Calculated properties

We ran PBE+D3(BJ) on a Bi dopant on a Mo site (next to 6 Se) in W2Mo2Se7Te (space group P3m1) (1 in 6) and found that its theoretical HOMO-LUMO gap is 0.000 eV.
When a neutral N vacancy defect (next to 1 Ge and 2 Si) in Ge3Si3N8 (space group R3) (28-atom cell) is calculated with PBE0@PBE, the theoretical HOMO-LUMO gap is 1.729 eV, the total spin magnetic moment of the cell is 1 μ_B and the maximum local spin moment is 0.195 μ_B.
We ran DFT-PBE on an Al dopant on an Y site (site 3 of 3) in Y3Sc4N7 (space group R3m) (1 in 9) and found that its theoretical HOMO-LUMO gap is 0.071 eV.
When an O dopant on a F site in Cs4HFI2 (space group Cmmm) (1 in 4) is calculated with PBE0, the theoretical HOMO-LUMO gap is 3.190 eV, the total spin magnetic moment of the cell is 1 μ_B and the maximum local spin moment is 0.740 μ_B.
We ran DFT-r2SCAN on a N dopant on an O site in CrReO4 (space group P-43m) (6.25% N) and found that its theoretical HOMO-LUMO gap is 0.000 eV.
We ran HSE06@PBE on a neutral N-on-Al antisite defect in GaAlN2 (space group P3m1) (36-atom cell) (remark: doubtful) and found that its theoretical HOMO-LUMO gap is 2.114 eV.
We ran GFN1-xTB (tight binding) on a neutral Mo vacancy defect in MoSSe (space group Pnma) (24-atom cell) (remark: doubtful: it relaxed to a cell whose proportions differ from the given one's by over 8%) and found that its theoretical HOMO-LUMO gap is 0.000 eV.
When a neutral Sb vacancy defect (site 1 of 4) in Sb4Se3Te3 (space group P1) (30-atom cell) is calculated with PBE+D3(BJ), the theoretical HOMO-LUMO gap is 0.000 eV.
When an As dopant on a Se site in hafnium diselenide (space group P-3m1) (under -1% of biaxial strain in the (0001) plane, 1 in 18) is calculated with DFT (LDA), the theoretical HOMO-LUMO gap is 0.000 eV.
When a neutral Ga vacancy in In5GaAs5Sb (space group P3m1) (48-atom cell) is calculated with HSE06+D3(BJ)-ATM, the theoretical HOMO-LUMO gap is 0.000 eV.
When a neutral Ti-on-Sn antisite in TiSnS3Se (space group P3m1) (under +1.6% of biaxial strain in the (0001) plane, 24-atom cell) is calculated with DFT-HSE06, the theoretical HOMO-LUMO gap is 0.168 eV.
We ran HSEsol on In3As2Sb (space group P3m1) and found that its theoretical HOMO-LUMO gap is 0.128 eV.